Calculations on the (001) NbCo surface (Pnma) (7.5 Å film) with LDA yield a density of states within about 0.2 eV of the Fermi level of 1.000 states/eV per atom.
Calculations on ordered Ta0.5Nb2.5W (I4/mmm) with r2SCAN yield a density of states within about 0.2 eV of the Fermi level of 1.058 states/eV per atom.
Calculations on the (100) Ta2VRu5 surface (Pbam) (8.0 Å film) with r2SCAN+SOC yield a density of states within about 0.2 eV of the Fermi level of 0.775 states/eV per atom.
Calculations on the (11-20) V3CrAl2C2 surface (P3m1) (7.2 Å film) with HSE06 yield a density of states within about 0.2 eV of the Fermi level of 0.272 states/eV per atom.
With r2SCAN+SOC, we obtain for the (001) Sc3GeTe2 surface (Fddd) (18.0 Å film) a density of states within about 0.2 eV of the Fermi level of 0.448 states/eV per atom.
Calculations on the (010) ordered W0.5Mo0.5Ge0.5Si1.5 surface (Cmcm) (4.0 Å film) with r2SCAN+D3(BJ)+SOC yield a density of states within about 0.2 eV of the Fermi level of 0.879 states/eV per atom.
Calculations on a (0001) film of NbAu4 (about 12 Å thick ({111} on the underlying cubic axes)) with r2SCAN yield a density of states within about 0.2 eV of the Fermi level of 0.457 states/eV per atom.
Calculations on a (001) film of ScZnIn2 (about 7 Å thick ({0001} on the underlying hexagonal axes), with Hg for the outermost In) with HSE06 yield a density of states within about 0.2 eV of the Fermi level of 0.436 states/eV per atom.
With PBEsol, we obtain for the (101) Ti4Ru5Al surface (P4/mmm) (6.0 Å film) a density of states within about 0.2 eV of the Fermi level of 0.510 states/eV per atom.
Calculations on the (11-20) Ti2CoNi2Si4 surface (P3m1) (7.7 Å film) with r2SCAN yield a density of states within about 0.2 eV of the Fermi level of 0.551 states/eV per atom.
Calculations on a two-dimensional structure of HfZr2STe5 (Cm) (2 layers) with optB88-vdW yield a density of states within about 0.2 eV of the Fermi level of 0.226 states/eV per atom.
With PBEsol, we obtain for the (001) Pd8AuSn2 surface (Immm) (6.0 Å film) a density of states within about 0.2 eV of the Fermi level of 0.901 states/eV per atom.
With HSE12s, we obtain for the (010) Sr2AgAl surface (P21/m) (4.7 Å film) a density of states within about 0.2 eV of the Fermi level of 0.657 states/eV per atom.
Calculations on the (010) TiFeSi surface (Pnma) (3.9 Å film) with r2SCAN yield a density of states within about 0.2 eV of the Fermi level of 0.797 states/eV per atom.
With WC, we obtain for the (10-10) Pd6Cu2Ge surface (P-62m) (12.5 Å film) a density of states within about 0.2 eV of the Fermi level of 0.465 states/eV per atom.
With r2SCAN, we obtain for the (110) alpha-CeC2 surface (13.1 Å film) (remark: doubtful: the average over energy may be far from the value at the Fermi level itself, and can even change the other way) a density of states within about 0.2 eV of the Fermi level of 1.753 states/eV per atom.
With r2SCAN+rVV10, we obtain for the (110) Ti2TaNi surface (P4/mmm) (8.4 Å film) a density of states within about 0.2 eV of the Fermi level of 1.145 states/eV per atom.
Calculations on the (11-20) BaSrPtZn surface (R3m) (6.7 Å film) with HSE06 yield a density of states within about 0.2 eV of the Fermi level of 0.549 states/eV per atom.
With PBEsol, we obtain for the (100) Zr2PtSi2 surface (Immm) (7.6 Å film) a density of states within about 0.2 eV of the Fermi level of 0.761 states/eV per atom.
Calculations on the (11-20) Co4NiCu2 surface (R-3m) (3.7 Å film) with PBEsol yield a density of states within about 0.2 eV of the Fermi level of 1.089 states/eV per atom, a spin polarisation near the Fermi level of -64.31 % and a largest spin moment on one atom of 1.900 μB.
With LDA, we obtain for the (11-20) surface of CoPd2Ni (R3m) (4.0 Å film) a density of states within about 0.2 eV of the Fermi level of 1.692 states/eV per atom, a spin polarisation near the Fermi level of -77.93 % and a largest spin moment on one atom of 2.061 μB.
Calculations on La2CuSi2 (C2/m) with PBEsol yield a density of states within about 0.2 eV of the Fermi level of 0.628 states/eV per atom, a shear modulus (Hill average) of 48.01 GPa, a Young's modulus (Hill average) of 118.7 GPa, a Poisson's ratio (Hill average) of 0.236, a longitudinal speed of sound in a polycrystal of 4.796 km/s and a transverse speed of sound in a polycrystal of 2.819 km/s.
Calculations on the (101) CoAuSn4 surface (P4/mmm) (3.7 Å film) with HSE06 (remark: doubtful) yield a density of states within about 0.2 eV of the Fermi level of 0.513 states/eV per atom.
With SG4, we obtain for the (010) Sc6SeS5 surface (C2/m) (11.0 Å film) a density of states within about 0.2 eV of the Fermi level of 0.403 states/eV per atom.
With optB88-vdW, we obtain for the (110) Ru3Ir2NiAl2 surface (P4/mmm) (7.7 Å film) a density of states within about 0.2 eV of the Fermi level of 1.061 states/eV per atom.
With rev-vdW-DF2, we obtain for the (100) surface of CaPtAl (P4/nmm) (10.5 Å film) a density of states within about 0.2 eV of the Fermi level of 0.583 states/eV per atom.
Calculations on a two-dimensional structure of Pd5SnSe2 (I4/mmm) (1 layer) with BEEF-vdW (remark: doubtful) yield a density of states within about 0.2 eV of the Fermi level of 0.542 states/eV per atom.
With HSEsol, we obtain for a two-dimensional structure of ScGeSe3 (Cmc21) (2 layers) a density of states within about 0.2 eV of the Fermi level of 0.177 states/eV per atom.
Calculations on the (11-20) Zr4RuAlC2 surface (P-6m2) (4.9 Å film) with LDA yield a density of states within about 0.2 eV of the Fermi level of 0.842 states/eV per atom.
Calculations on the (001) surface of NiSbTe (P213) (9.4 Å film) with r2SCAN+rVV10 yield a density of states within about 0.2 eV of the Fermi level of 0.452 states/eV per atom.
Calculations on the (100) U2Ni2In surface (P4/mbm) (3.7 Å film) with LDA yield a density of states within about 0.2 eV of the Fermi level of 2.326 states/eV per atom, a spin polarisation near the Fermi level of 45.14 % and a largest spin moment on one atom of 1.152 μB.
Calculations on the (100) ordered In0.25Ga0.75 surface (I4/mmm) (10.2 Å film) with r2SCAN (remark: doubtful) yield a density of states within about 0.2 eV of the Fermi level of 0.385 states/eV per atom.